DFT results

formula & symmetry & system & method & density of states N(E) averaged over approximately E$_{F}$ ± 0.4 eV [states/eV per atom] \\
\hline
Cu$_{3}$Si & C2/m & neutral Si vacancy, 32-atom cell & DFT-PBEsol & 0.296 \\